Relaxed structures from a DFT study of an O vacancy holding one H in amorphous In-Ti oxide (In:Ti = 5:1)

They can include metastable forms and reference structures, such as a clean host or a free molecule. Learned potentials proposed many of the starting structures, and made any amorphous part.

A periodic cell (HIn50O94Ti10, charge -1), relaxed in r2SCAN:
155
Lattice="12.6424 0 0 0 12.6424 0 0 0 12.6424" pbc="T T T"
O 6.539 4.604 0.246
In 0.76 0.504 0.276
O 11.414 6.327 0.396
Ti 0.561 6.797 0.395
In 11.752 9.906 0.488
O 1.006 11.056 0.549
O 5.764 0.078 0.576
O 8.461 1.459 0.648
O 4.911 7.108 0.574
H 5.092 2.574 0.797
O 0.645 4.679 0.792
O 8.2 11.107 0.907
Ti 6.673 6.749 0.952
In 5.915 10.647 1.006
In 11.715 3.243 1.105
In 8.349 3.775 1.103
O 8.705 5.946 1.059
In 9.952 12.618 1.237
In 3.986 1.11 1.302
O 0.156 8.328 1.457
O 11.788 1.126 1.643
O 3.949 10.186 1.641
O 3.119 3.771 1.704
O 2.05 6.504 1.706
O 6.989 8.515 1.812
In 3.471 8.13 1.883
In 5.329 3.944 2.035
In 9.005 9.405 1.962
O 2.087 0.501 2.05
In 7.048 0.815 2.192
O 10.74 10.786 2.169
O 10.156 3.673 2.407
Ti 1.789 4.752 2.369
In 10.355 5.966 2.369
In 2.105 10.999 2.515
O 6.098 5.828 2.586
O 7.221 2.914 2.714
O 10.271 8.007 2.899
O 5.079 1.129 3.055
O 6.361 11.145 3.106
O 8.995 0.442 3.157
O 0.452 3.356 3.195
O 12.338 5.821 3.209
O 2.02 8.965 3.449
In 0.242 7.838 3.511
In 0.678 1.196 3.6
O 0.516 11.719 3.704
In 9.985 2.244 3.923
O 9.002 5.798 3.926
O 4.494 7.963 3.851
In 6.326 9.136 3.872
O 4.965 3.691 4.135
O 2.193 5.007 4.117
O 8.502 9.78 4.067
In 11.45 10.793 4.202
O 3.182 11.317 4.36
In 5.043 12.223 4.399
In 5.632 6.079 4.639
In 9.06 7.782 4.649
Ti 0.185 4.654 4.695
O 11.581 1.343 4.786
In 8.298 11.74 4.777
O 2.317 1.508 4.946
In 6.668 2.694 4.894
O 6.866 0.532 5.038
O 7.016 7.612 5.047
O 11.869 8.929 4.955
In 3.341 9.285 5.144
In 3.184 3.405 5.159
O 8.696 2.81 5.41
O 11.207 4.219 5.394
O 0.617 6.604 5.463
O 5.343 10.102 5.625
O 10.161 11.537 5.622
In 8.99 4.93 5.727
O 6.838 4.75 5.837
O 4.077 5.397 6.019
In 2.396 12.393 6.115
O 1.182 3.979 6.24
O 9.787 6.945 6.415
O 4.597 12.439 6.492
In 11.832 7.641 6.64
In 11.152 0.374 6.652
In 2.23 6.1 6.685
O 0.393 12.228 6.67
O 2.353 10.306 6.785
O 7.718 10.896 6.96
O 3.273 7.958 7.091
O 6.412 2.445 7.229
O 3.846 3.023 7.202
Ti 5.896 10.974 7.198
In 11.448 3.653 7.463
In 5.476 4.554 7.481
O 10.222 1.912 7.565
O 5.808 6.707 7.737
O 9.321 4.458 7.768
O 10.828 9.078 7.798
In 8.33 2.584 7.863
O 11.765 5.723 7.864
In 4.822 1.249 8.016
In 8.851 9.575 8.116
In 2.027 3.192 8.182
O 0.73 7.904 8.24
Ti 1.986 9.269 8.229
O 2.569 0.639 8.304
O 0.128 2.184 8.359
Ti 4.73 7.907 8.362
O 5.713 9.501 8.358
O 2.026 5.304 8.584
In 9.802 6.378 8.595
In 0.619 12.359 8.707
O 5.624 12.022 8.792
O 11.13 12.119 8.823
O 8.263 7.757 8.965
O 0.904 10.373 9.328
O 6.202 4.609 9.454
O 3.292 9.184 9.51
In 0.29 6.073 9.581
In 11.609 9.234 9.71
O 4.537 2.02 9.924
O 8.441 2.641 9.963
O 11.58 3.999 9.97
In 6.918 6.481 10.004
O 9.67 10.234 9.971
O 4.898 7.245 10.097
O 1.718 2.962 10.224
O 11.075 7.175 10.15
In 4.919 10.595 10.161
Ti 12.486 2.322 10.316
O 9.038 5.383 10.445
Ti 10.285 12.431 10.431
In 2.907 0.877 10.46
O 10.779 1.579 10.611
Ti 9.799 3.656 10.611
O 0.727 0.455 10.663
O 8.465 12.392 10.727
In 5.574 3.506 11.137
O 3.313 11.514 11.088
O 1.332 6.222 11.375
In 7.224 1.259 11.508
O 0.015 9.033 11.466
In 1.903 10.004 11.48
O 3.856 4.666 11.612
In 3.558 6.717 11.581
O 6.291 10.127 11.607
In 8.377 10.291 11.593
In 9.653 6.87 11.936
O 7.437 7.243 11.874
O 10.911 11.774 12.079
O 0.201 2.496 12.18
In 2.144 3.68 12.17
O 2.703 1.588 12.399
O 10.001 3.632 12.38
O 2.559 8.308 12.495
O 9.773 8.937 12.609

A periodic cell (HIn50O94Ti10, charge -1), relaxed in HSE06:
155
Lattice="12.6424 0 0 0 12.6424 0 0 0 12.6424" pbc="T T T"
In 0.762 0.503 0.29
O 6.512 4.59 0.304
O 11.339 6.188 0.409
Ti 0.476 6.631 0.439
In 11.748 9.886 0.467
O 5.782 0.077 0.566
O 4.911 7.061 0.623
O 1.004 11.062 0.575
O 8.453 1.433 0.671
H 5.086 2.562 0.828
O 0.652 4.631 0.813
O 8.199 11.072 0.913
Ti 6.658 6.695 0.98
In 5.91 10.658 0.996
In 11.683 3.222 1.069
In 8.328 3.763 1.121
O 8.675 5.923 1.094
In 9.947 12.593 1.234
In 4 1.073 1.298
O 0.106 8.231 1.373
O 11.766 1.125 1.608
O 3.12 3.778 1.705
O 2.051 6.487 1.671
O 3.97 10.218 1.688
O 7.003 8.458 1.827
In 3.46 8.158 1.855
In 8.998 9.367 1.954
O 2.082 0.526 2.056
In 5.326 3.908 2.092
O 10.744 10.749 2.149
In 7.048 0.802 2.201
O 10.163 3.655 2.406
Ti 1.808 4.754 2.393
In 10.334 5.933 2.395
In 2.105 11.032 2.523
O 6.071 5.789 2.634
O 7.23 2.888 2.735
O 10.248 7.972 2.906
O 5.084 1.069 3.035
O 8.996 0.412 3.144
O 6.375 11.123 3.099
O 0.495 3.375 3.246
O 12.353 5.822 3.201
O 1.996 8.98 3.393
In 0.236 7.837 3.465
In 0.7 1.217 3.631
O 0.499 11.745 3.688
O 4.475 7.992 3.837
In 6.315 9.123 3.85
In 9.958 2.209 3.889
O 9.002 5.773 3.951
O 2.231 5.03 4.11
O 8.504 9.755 4.061
O 4.966 3.598 4.177
In 11.459 10.781 4.174
O 3.179 11.339 4.358
In 5.059 12.196 4.4
In 9.034 7.758 4.647
Ti 0.213 4.676 4.717
In 5.638 6.081 4.665
O 11.574 1.371 4.755
In 8.297 11.707 4.759
In 6.69 2.674 4.925
O 11.899 8.928 4.92
O 6.888 0.515 5.013
O 2.321 1.515 4.975
O 6.999 7.617 5.042
In 3.335 9.308 5.101
In 3.187 3.408 5.197
O 8.721 2.811 5.398
O 11.269 4.25 5.443
O 0.616 6.601 5.467
O 5.342 10.121 5.607
O 10.174 11.562 5.569
In 9.005 4.916 5.744
O 6.847 4.741 5.853
O 4.093 5.391 6.017
In 2.415 12.405 6.136
O 1.254 4.022 6.243
O 9.792 6.939 6.405
O 4.62 12.448 6.489
In 11.156 0.391 6.603
In 11.819 7.649 6.619
In 2.248 6.119 6.67
O 2.335 10.304 6.718
O 0.4 12.3 6.673
O 7.705 10.87 6.955
O 3.27 7.967 7.064
O 6.44 2.428 7.247
Ti 5.894 10.962 7.191
O 3.854 3.045 7.257
In 11.446 3.671 7.501
In 5.492 4.553 7.489
O 10.245 1.908 7.553
O 9.333 4.456 7.771
O 5.758 6.703 7.751
O 10.779 9.078 7.766
In 8.357 2.578 7.87
O 11.758 5.738 7.9
In 4.827 1.245 8.026
In 8.801 9.54 8.12
In 2.042 3.282 8.226
O 0.714 7.942 8.199
Ti 1.978 9.3 8.178
O 2.587 0.603 8.308
O 5.716 9.484 8.333
O 0.162 2.253 8.379
Ti 4.701 7.919 8.355
O 2.01 5.378 8.594
In 9.813 6.38 8.619
In 0.611 12.397 8.703
O 5.617 11.993 8.775
O 8.24 7.714 8.944
O 11.136 12.11 8.863
O 0.913 10.405 9.22
O 3.298 9.219 9.428
O 6.187 4.627 9.473
In 0.295 6.191 9.574
In 11.578 9.313 9.649
O 4.551 1.993 9.937
O 8.48 2.648 9.949
O 9.607 10.228 9.947
O 11.575 3.982 10.003
In 6.874 6.505 10.002
O 11.077 7.242 10.148
O 4.867 7.275 10.094
O 1.738 2.977 10.25
In 4.919 10.576 10.152
Ti 12.511 2.341 10.328
In 2.913 0.865 10.448
Ti 10.281 12.461 10.441
O 9.085 5.38 10.459
O 10.817 1.578 10.623
Ti 9.808 3.654 10.628
O 0.742 0.473 10.66
O 8.469 12.429 10.739
In 5.568 3.512 11.144
O 3.322 11.512 11.064
O 1.255 6.342 11.42
O 12.635 9.236 11.378
In 7.23 1.287 11.533
In 1.905 10.044 11.48
O 3.829 4.682 11.596
In 3.57 6.734 11.615
O 6.299 10.145 11.6
In 8.384 10.325 11.597
O 7.404 7.172 11.89
In 9.614 6.854 11.959
O 10.862 11.767 12.073
O 0.228 2.491 12.188
In 2.19 3.621 12.215
O 2.723 1.547 12.399
O 9.961 3.587 12.392
O 2.756 8.439 12.432
O 9.758 8.914 12.604

A periodic cell (HIn50O94Ti10, charge +1), relaxed in r2SCAN:
155
Lattice="12.6424 0 0 0 12.6424 0 0 0 12.6424" pbc="T T T"
O 9.797 8.841 0.047
In 0.422 0.299 0.237
O 6.401 3.624 0.395
Ti 0.472 6.559 0.445
In 11.764 9.778 0.397
O 11.307 6.059 0.468
O 6.076 12.572 0.507
O 4.939 7.168 0.639
O 0.965 10.915 0.592
O 8.536 1.398 0.75
O 0.768 4.638 0.811
In 4.006 0.272 0.876
O 8.322 10.993 0.992
O 8.574 5.806 1.119
Ti 6.662 6.819 1.113
In 6.07 10.511 1.093
In 11.81 3.261 1.158
In 8.379 3.653 1.191
O 0.091 8.166 1.318
In 9.963 12.517 1.345
O 3.959 10.608 1.505
O 2.119 6.529 1.617
O 2.011 0.482 1.728
O 11.751 1.137 1.748
O 3.259 3.81 1.772
In 3.429 8.282 1.777
O 7.031 8.508 1.894
In 9.127 9.341 2.071
In 5.333 3.554 2.216
O 10.891 10.691 2.219
In 7.087 0.765 2.278
O 10.229 3.656 2.45
Ti 1.925 4.835 2.413
In 10.294 5.86 2.429
O 6.074 5.617 2.526
In 2.014 11.018 2.468
O 4.954 1.22 2.56
O 7.413 2.808 2.921
O 10.332 7.893 3.017
O 9.036 0.293 3.213
O 0.57 3.426 3.18
O 12.378 5.822 3.208
O 6.295 11.12 3.21
O 1.925 8.992 3.297
In 0.729 1.309 3.432
In 0.109 7.871 3.439
O 4.457 8.058 3.673
In 9.902 2.158 3.836
O 0.64 11.838 3.918
O 8.933 5.685 3.975
In 6.272 9.142 4.004
O 2.269 5.08 4.149
O 8.483 9.684 4.122
O 3.249 11.229 4.202
In 4.867 12.5 4.183
O 5.042 3.489 4.282
In 11.502 10.847 4.26
In 5.709 5.921 4.597
O 6.795 0.596 4.693
O 11.637 1.46 4.662
Ti 0.244 4.714 4.737
In 8.996 7.668 4.717
O 2.461 1.421 4.767
In 8.21 11.672 4.814
O 11.992 9.002 4.989
In 6.829 2.671 5.075
O 6.946 7.528 5.054
In 3.261 9.192 5.054
In 3.193 3.384 5.195
O 11.327 4.237 5.516
O 0.618 6.591 5.525
O 8.887 2.664 5.562
O 10.142 11.628 5.578
In 2.095 12.212 5.729
In 9.124 4.818 5.794
O 5.184 9.808 5.808
O 6.947 4.687 5.91
O 4.145 5.362 5.968
O 1.313 3.94 6.236
O 4.591 12.338 6.293
In 11.108 0.558 6.445
O 9.841 6.799 6.394
O 2.151 10.249 6.557
In 2.32 6.105 6.669
In 11.811 7.684 6.657
O 7.596 10.919 6.807
O 0.305 12.383 6.751
O 3.259 7.976 7.096
Ti 5.788 10.898 7.135
O 6.498 2.294 7.269
O 3.914 3.064 7.252
In 5.535 4.517 7.513
In 11.486 3.651 7.582
O 10.532 9.011 7.697
In 4.704 1.144 7.759
O 10.321 1.769 7.836
O 5.712 6.618 7.751
O 9.412 4.339 7.876
In 8.385 2.479 8.037
O 11.798 5.74 7.952
In 8.447 9.351 8.1
In 2.083 3.27 8.241
Ti 2.029 9.368 8.161
Ti 4.803 7.966 8.347
O 0.601 8.158 8.323
O 2.599 0.877 8.397
O 6.035 9.429 8.429
O 0.199 2.288 8.512
O 2.001 5.386 8.601
In 9.838 6.322 8.661
O 5.365 11.918 8.719
In 0.646 12.537 8.744
O 8.136 7.435 8.838
O 1.409 10.671 9.269
O 11.335 11.721 9.255
O 3.487 9.265 9.351
O 6.189 4.483 9.536
In 0.307 6.29 9.608
In 11.364 9.377 9.558
O 4.852 1.852 9.776
O 9.31 9.873 9.905
H 5.571 1.277 10.129
O 8.523 2.535 10.13
In 6.851 6.38 10.063
O 4.918 7.281 10.091
O 11.73 4.086 10.202
O 11.03 7.246 10.211
O 1.93 2.986 10.34
In 4.967 10.555 10.251
In 2.979 0.926 10.493
Ti 0.042 2.513 10.466
O 9.094 5.287 10.531
Ti 10.475 12.551 10.6
O 11 1.657 10.687
Ti 9.888 3.609 10.722
O 0.874 0.485 10.762
O 8.7 12.297 10.891
In 5.407 3.454 11.204
O 12.59 9.419 11.183
O 3.482 11.675 11.348
O 1.278 6.5 11.435
In 1.904 10.167 11.383
In 7.352 1.12 11.631
O 3.851 4.796 11.618
In 3.576 6.838 11.605
In 8.387 10.219 11.643
O 6.318 10.016 11.685
In 9.62 6.785 11.986
O 7.381 7.069 11.964
O 3.701 1.902 12.232
O 11.11 11.899 12.252
O 0.461 2.41 12.362
In 2.381 3.561 12.385
O 2.875 8.63 12.364
O 10.057 3.525 12.475

A periodic cell (HIn50O94Ti10, charge +1), relaxed in HSE06:
155
Lattice="12.6424 0 0 0 12.6424 0 0 0 12.6424" pbc="T T T"
O 9.788 8.844 0.029
In 0.411 0.304 0.239
O 6.384 3.749 0.438
Ti 0.462 6.53 0.446
In 11.761 9.77 0.407
O 11.303 6.054 0.472
O 0.953 10.924 0.592
O 6.083 12.639 0.555
O 4.929 7.116 0.661
O 8.531 1.417 0.761
O 0.761 4.617 0.805
In 4.003 0.344 0.979
O 8.311 10.986 0.981
In 11.787 3.252 1.12
O 8.573 5.817 1.139
Ti 6.657 6.802 1.119
In 6.042 10.583 1.073
In 8.37 3.667 1.19
O 0.082 8.143 1.307
In 9.944 12.518 1.334
O 3.944 10.828 1.463
O 2.075 6.492 1.643
O 11.727 1.147 1.73
O 1.955 0.507 1.76
O 3.259 3.799 1.769
In 3.388 8.181 1.801
O 7.019 8.489 1.869
In 9.1 9.328 2.045
O 10.869 10.679 2.204
In 7.09 0.808 2.297
In 5.337 3.612 2.252
O 10.231 3.657 2.435
Ti 1.907 4.777 2.419
In 10.297 5.856 2.438
In 2.019 11.035 2.453
O 4.956 1.231 2.643
O 6.064 5.653 2.581
O 7.394 2.836 2.92
O 10.293 7.89 2.995
O 9.045 0.302 3.197
O 0.571 3.436 3.189
O 12.363 5.827 3.243
O 6.284 11.086 3.191
O 1.925 9.01 3.273
In 0.712 1.322 3.419
In 0.131 7.858 3.419
O 4.435 8.134 3.64
In 9.913 2.159 3.811
O 0.614 11.825 3.909
O 8.953 5.677 3.99
In 6.279 9.122 3.974
O 2.281 5.059 4.131
O 8.478 9.676 4.103
In 11.493 10.806 4.227
O 3.234 11.262 4.21
In 4.91 12.445 4.198
O 5.054 3.479 4.314
O 11.634 1.465 4.644
O 6.843 0.579 4.66
In 5.751 5.886 4.651
In 8.995 7.66 4.7
O 2.394 1.432 4.804
Ti 0.266 4.732 4.763
In 8.234 11.654 4.798
O 6.947 7.523 5.032
O 11.993 8.971 4.96
In 3.28 9.236 5.048
In 6.84 2.652 5.086
In 3.199 3.37 5.211
O 8.897 2.686 5.518
O 11.369 4.242 5.54
O 0.637 6.573 5.545
O 10.162 11.629 5.537
In 2.006 12.203 5.679
In 9.148 4.819 5.797
O 5.213 9.833 5.774
O 6.963 4.666 5.946
O 4.156 5.35 5.977
O 1.352 3.959 6.238
O 4.722 12.346 6.296
In 11.111 0.56 6.412
O 9.851 6.821 6.382
O 2.165 10.266 6.549
In 2.341 6.105 6.682
In 11.817 7.677 6.655
O 7.626 10.874 6.804
O 0.28 12.382 6.779
O 3.274 7.983 7.065
Ti 5.821 10.889 7.12
O 6.522 2.278 7.275
O 3.923 3.047 7.269
In 5.538 4.499 7.531
In 11.492 3.658 7.595
O 10.561 9.008 7.719
In 4.707 1.123 7.78
O 10.324 1.781 7.779
O 5.68 6.603 7.772
O 9.426 4.35 7.859
In 8.405 2.495 8.029
O 11.792 5.741 7.973
In 8.478 9.336 8.093
Ti 2.026 9.361 8.141
In 2.095 3.273 8.251
Ti 4.785 7.957 8.343
O 0.641 8.124 8.282
O 2.6 0.848 8.411
O 6.003 9.405 8.403
O 0.209 2.312 8.506
O 2.002 5.385 8.602
In 9.85 6.322 8.677
O 5.408 11.895 8.704
O 8.142 7.427 8.823
In 0.653 12.501 8.758
O 1.366 10.619 9.249
O 3.467 9.237 9.324
O 11.323 11.727 9.299
O 6.194 4.506 9.546
In 0.322 6.312 9.6
In 11.344 9.386 9.59
O 4.817 1.851 9.785
O 9.285 9.87 9.906
O 8.58 2.566 10.093
In 6.839 6.406 10.054
O 4.909 7.296 10.099
H 5.548 1.313 10.15
O 11.737 4.061 10.21
O 11.046 7.26 10.207
In 4.956 10.534 10.21
O 1.925 2.974 10.338
In 2.974 0.89 10.498
Ti 0.052 2.497 10.453
O 9.137 5.3 10.535
Ti 10.471 12.568 10.621
O 11.009 1.657 10.688
Ti 9.909 3.618 10.724
O 0.862 0.488 10.755
O 8.701 12.323 10.915
In 5.464 3.457 11.217
O 12.585 9.433 11.196
O 3.443 11.602 11.23
O 1.268 6.505 11.448
In 1.903 10.138 11.404
In 7.338 1.151 11.645
O 3.857 4.768 11.609
In 3.598 6.815 11.617
In 8.373 10.246 11.637
O 6.305 10.072 11.679
In 9.613 6.782 12.001
O 7.364 7.031 11.97
O 3.631 1.84 12.251
O 0.454 2.404 12.348
O 11.099 11.911 12.262
In 2.386 3.541 12.372
O 2.897 8.611 12.409
O 10.038 3.527 12.473

A periodic cell (HIn50O94Ti10, charge +1), relaxed in r2SCAN:
155
Lattice="12.6424 0 0 0 12.6424 0 0 0 12.6424" pbc="T T T"
O 9.826 8.68 0.097
In 0.201 0.349 0.201
O 6.278 3.551 0.288
In 11.686 9.783 0.342
O 8.303 1.249 0.372
O 5.897 12.635 0.381
Ti 0.447 6.518 0.543
O 11.273 5.839 0.57
O 0.836 10.997 0.583
O 4.926 7.154 0.654
O 8.16 10.783 0.772
In 3.853 0.336 0.879
O 0.763 4.583 0.947
In 11.643 3.37 0.955
In 8.269 3.543 0.999
In 5.929 10.594 1.007
O 8.453 5.717 1.074
In 9.76 12.434 1.071
Ti 6.631 6.783 1.187
O 12.589 8.119 1.328
O 11.414 1.215 1.532
O 3.804 10.783 1.501
O 1.848 0.615 1.694
O 2.048 6.55 1.684
O 3.276 3.833 1.811
In 3.338 8.306 1.794
O 7.038 8.381 1.993
In 6.982 0.744 2.104
In 9.055 9.315 2.073
O 10.752 10.669 2.121
In 5.314 3.5 2.209
O 10.123 3.644 2.329
O 4.88 1.236 2.543
Ti 1.971 4.821 2.521
O 6.044 5.585 2.542
In 10.165 5.793 2.506
In 1.903 11.105 2.485
O 7.35 2.746 2.751
O 8.926 0.231 2.981
O 10.193 7.834 3.052
O 6.224 11.138 3.064
O 12.284 5.822 3.325
O 1.814 9.07 3.305
O 0.727 3.492 3.394
In 0.882 1.361 3.524
In 0.051 7.864 3.477
In 9.954 2.01 3.585
O 4.371 8.264 3.618
O 0.466 11.914 3.743
In 6.245 9.168 3.965
O 8.859 5.621 4.092
O 8.422 9.708 4.146
In 11.439 10.844 4.137
O 2.381 5.231 4.214
In 4.859 12.502 4.154
O 5.149 3.507 4.329
O 3.117 11.414 4.273
O 11.705 1.577 4.531
O 6.797 0.566 4.621
In 5.852 5.782 4.638
Ti 0.284 4.766 4.822
In 8.918 7.633 4.781
In 8.235 11.717 4.773
O 2.563 1.536 4.862
O 6.861 7.535 5.048
O 11.846 9.013 4.986
In 3.212 9.369 5.023
In 6.92 2.6 5.1
O 8.987 2.602 5.323
In 3.307 3.473 5.303
O 10.18 11.782 5.456
O 0.645 6.69 5.574
O 11.413 4.28 5.667
O 5.193 10 5.691
In 9.208 4.676 5.881
O 7.032 4.608 6.002
O 4.262 5.394 6.061
In 2.453 12.462 6.113
In 11.275 0.659 6.303
O 1.467 4.073 6.318
O 4.661 12.555 6.312
O 9.79 6.775 6.464
In 2.392 6.189 6.658
In 11.78 7.723 6.691
O 2.287 10.37 6.666
O 0.467 12.52 6.728
O 7.629 11.062 6.826
O 3.349 8.034 7.12
Ti 5.804 10.997 7.086
O 6.671 2.189 7.302
O 4.031 3.127 7.457
In 5.645 4.59 7.597
O 10.431 1.826 7.692
In 11.48 3.726 7.746
O 10.438 9.002 7.81
O 5.927 6.699 7.856
In 4.907 1.245 8.02
O 9.384 4.279 8.042
O 11.775 5.853 8.016
Ti 2.11 9.429 8.221
In 8.475 2.033 8.252
In 2.125 3.437 8.323
O 0.581 8.281 8.348
In 8.442 9.616 8.251
O 2.73 0.835 8.391
Ti 4.878 8.019 8.363
O 6.096 9.486 8.353
O 0.287 2.315 8.48
O 2.029 5.557 8.645
O 5.241 11.877 8.642
In 9.775 6.423 8.669
In 0.68 12.56 8.756
O 11.395 11.63 9.048
O 8.238 7.749 9.196
O 1.486 10.723 9.326
O 3.573 9.316 9.379
O 8.676 0.239 9.526
O 6.101 4.585 9.632
In 0.328 6.439 9.626
In 11.39 9.389 9.594
O 11.544 3.976 10.088
In 6.862 6.459 10.111
O 4.912 7.302 10.104
O 9.304 10.286 10.127
O 5.27 1.637 10.154
Ti 10.244 12.32 10.233
O 8.176 2.637 10.293
O 1.919 2.973 10.34
O 11.011 7.259 10.279
In 5.002 10.685 10.305
Ti 12.537 2.395 10.397
In 3.043 0.998 10.502
O 10.976 1.429 10.501
O 8.94 5.373 10.515
Ti 9.658 3.666 10.569
H 6.761 11.765 10.692
O 0.905 0.492 10.77
In 7.147 0.798 11.221
In 5.213 3.499 11.163
O 12.631 9.404 11.188
O 3.467 11.744 11.386
O 1.202 6.472 11.521
In 1.895 10.271 11.451
O 3.715 4.864 11.635
In 3.562 6.909 11.617
In 8.112 9.443 11.646
O 6.023 9.689 11.78
In 9.685 6.66 12.049
O 7.502 7.316 11.968
O 10.864 11.799 12.04
O 3.607 2.001 12.273
O 0.321 2.471 12.265
O 9.921 3.519 12.304
In 2.252 3.607 12.379
O 2.801 8.661 12.417

A periodic cell (HIn50O94Ti10, charge +1), relaxed in HSE06:
155
Lattice="12.6424 0 0 0 12.6424 0 0 0 12.6424" pbc="T T T"
O 9.831 8.706 0.11
In 0.102 0.328 0.194
O 6.24 3.51 0.308
O 5.871 0.184 0.374
In 11.673 9.818 0.355
O 8.302 1.372 0.572
O 11.215 5.847 0.558
Ti 0.396 6.486 0.557
O 0.84 11.007 0.591
O 4.956 7.124 0.663
O 8.116 10.785 0.808
In 11.551 3.345 0.878
In 5.85 10.783 0.885
In 3.811 0.531 1.048
O 0.701 4.534 0.954
In 8.236 3.557 1.062
O 8.389 5.724 1.058
In 9.719 12.444 1.065
Ti 6.651 6.749 1.242
O 12.576 8.096 1.321
O 3.785 11.063 1.434
O 11.348 1.247 1.54
O 1.759 0.682 1.715
O 2.006 6.478 1.683
O 3.246 3.78 1.824
In 3.311 8.141 1.844
O 7.099 8.291 2.038
In 9.05 9.324 2.08
In 6.983 0.771 2.213
O 10.733 10.66 2.155
In 5.288 3.536 2.259
O 10.098 3.659 2.317
Ti 1.935 4.747 2.531
In 10.164 5.801 2.509
In 1.912 11.127 2.462
O 6.007 5.6 2.593
O 4.906 1.228 2.69
O 7.278 2.792 2.816
O 8.936 0.228 3.023
O 6.207 11.145 2.958
O 10.155 7.826 3.059
O 12.282 5.83 3.318
O 1.84 9.074 3.265
O 0.72 3.49 3.449
In 0.071 7.863 3.453
In 0.881 1.352 3.564
In 9.992 2.008 3.572
O 4.37 8.311 3.606
O 0.469 11.898 3.726
In 6.26 9.179 3.902
O 8.854 5.61 4.081
O 8.401 9.717 4.139
In 11.459 10.835 4.134
O 2.389 5.215 4.185
In 4.92 12.367 4.226
O 3.093 11.455 4.281
O 5.117 3.509 4.372
O 11.704 1.54 4.539
O 6.823 0.506 4.697
In 5.828 5.775 4.704
Ti 0.28 4.79 4.823
In 8.871 7.611 4.757
In 8.304 11.704 4.806
O 2.496 1.553 4.954
O 6.823 7.545 5.027
O 11.897 9.008 4.956
In 3.225 9.423 4.997
In 6.895 2.594 5.088
O 8.956 2.614 5.273
In 3.288 3.457 5.348
O 10.231 11.749 5.495
O 11.418 4.32 5.644
O 0.648 6.68 5.563
O 5.232 10.137 5.551
In 9.202 4.668 5.861
O 7.023 4.604 6.015
O 4.24 5.344 6.103
In 2.484 12.476 6.177
In 11.324 0.638 6.325
O 1.468 4.112 6.342
O 9.806 6.804 6.42
O 4.671 12.521 6.404
In 11.78 7.713 6.649
In 2.373 6.165 6.653
O 2.337 10.361 6.677
O 7.637 10.893 6.804
O 0.493 12.499 6.787
O 3.314 8.006 7.073
Ti 5.835 10.949 7.092
O 6.649 2.233 7.313
O 10.483 1.969 7.532
O 4.008 3.084 7.546
In 5.664 4.505 7.63
In 11.503 3.78 7.733
O 10.527 8.989 7.819
O 5.846 6.628 7.867
O 9.379 4.342 8.005
O 11.779 5.869 8.03
In 4.948 1.21 8.105
In 8.528 2.013 8.114
Ti 2.064 9.377 8.192
O 5.826 9.442 8.239
In 8.586 9.632 8.197
O 0.567 8.247 8.317
In 2.116 3.496 8.372
Ti 4.777 7.911 8.351
O 2.801 0.678 8.457
O 0.309 2.348 8.475
In 9.767 6.448 8.624
O 2.02 5.598 8.668
O 5.563 11.904 8.724
O 8.973 0.067 8.81
In 0.7 12.459 8.801
O 8.192 7.762 9.028
O 11.456 11.514 9.151
O 1.46 10.622 9.329
O 3.443 9.138 9.403
In 0.315 6.467 9.636
In 11.459 9.377 9.616
O 6.095 4.601 9.68
O 11.447 3.892 10.062
In 6.88 6.499 10.082
O 4.935 7.308 10.142
O 9.301 10.264 10.105
In 4.84 10.576 10.128
Ti 10.093 12.258 10.064
O 8.269 2.505 10.178
O 5.31 1.654 10.255
Ti 12.467 2.289 10.34
O 1.908 2.938 10.342
O 10.977 7.267 10.261
O 10.957 1.305 10.405
In 3.013 0.963 10.547
Ti 9.602 3.701 10.524
O 8.899 5.408 10.485
O 0.885 0.484 10.765
H 8.127 12.248 11.045
In 5.153 3.552 11.191
O 0.012 9.334 11.24
O 3.426 11.644 11.225
In 7.107 0.993 11.426
O 1.135 6.468 11.549
In 1.886 10.223 11.505
In 3.593 6.91 11.643
O 6.116 10.035 11.611
O 3.635 4.868 11.658
In 8.138 9.51 11.677
O 7.529 7.412 11.914
In 9.655 6.699 12.027
O 10.893 11.79 12.119
O 0.219 2.449 12.203
O 3.524 2.003 12.286
O 9.824 3.541 12.259
In 2.154 3.595 12.348
O 2.864 8.652 12.491
